Computed values

Task: estimate the DFT (r2SCAN) result for the (11-20) surface of W5N6 [P63/mcm].
Answer: workfunction 5.11 eV

Task: estimate the r²SCAN+U result for Fe4(PO4)3 [Cc].
Answer: bulk modulus K 122 GPa

Task: estimate the DFT (r2SCAN) result for MgBe2Te3 [Cc].
Answer: phononic thermal conductivity κ_ph parallel to the crystallographic a axis at 300 K from the BTE at the r2SCAN level 15.79 W/m-K, b-axis lattice thermal conductivity at 300 K from the Boltzmann transport equation with r2SCAN 14.65 W/m-K, c-axis lattice thermal conductivity at 300 K from the Boltzmann transport equation with r2SCAN 15.47 W/m-K, r2SCAN BTE mean free path Λ_50 at 50% thermal conductivity accumulation at 300 K 133.1 nm, average lattice thermal conductivity κ_L at 300 K without isotope scattering (Boltzmann transport equation, r2SCAN) 17.26 W/m-K and four-phonon scattering fraction for heat-carrying modes at 300 K from the Boltzmann transport equation with r2SCAN 9.5 %

Q: What does hybrid DFT (HSE06) give for MgBeS2 [Pna21]?
A: The average volume per atom is 18.1 Å³/atom.

Q: What does DFT (PBEsol) give for Sr2Rh12Sn7 [P-6]?
A: The formation energy from the elements is -0.43 eV atom⁻¹.

Task: estimate the DD-r²SCANH with spin-orbit coupling result for K2NiF4-type dibarium stannate.
Answer: DD-r2SCANH minimum direct gap minus fundamental gap 0.32 eV

Q: What does DFT (r2SCAN) give for NbVO5 [Pnma]?
A: The average volume per atom is 16.5 Å³/atom.

Q: What does DFT (r2SCAN) give for Pd5Al6 [P-3m1]?
A: The bulk modulus K is 153 GPa.